Computed values

HfN (space group Fm-3m), Ca_Hf defect
functional: RPBE on r2SCAN geometries
remark: not checked against measurements
defect formation energy of dissolved Ca, chemical potentials fixed by bulk Ca and bulk Hf: 0.45 eV

ZrSi2 (space group Cmcm), Sn_Zr defect
functional: RPBE on r2SCAN geometries
remark: not checked against measurements
defect formation energy of dissolved Sn, chemical potentials fixed by bulk Sn and bulk Zr: 4.80 eV

ZrB2 (space group P6/mmm), C bound to the B vacancy, C coordinated by 3 B, vacancy formation energy included, C from CH4 releasing H2, removed B referenced to elemental B
functional: r2SCAN
remark: not checked against measurements
dissolution energy neglecting zero-point vibrations: 3.14 eV
solution energy E_sol including zero-point energy: 2.57 eV

V (space group Im-3m), vacancy-trapped fluorine, relative to the vacancy-free host, F adjacent to 5 V, HF as F source and H2 as by-product
functional: PBEsol on rescaled r2SCAN geometries
remark: not checked against measurements; run without spin, though r2SCAN would give the crystal moments
dissolution energy neglecting zero-point vibrations: 1.88 eV
impurity solution energy after r2SCAN zero-point correction: 1.83 eV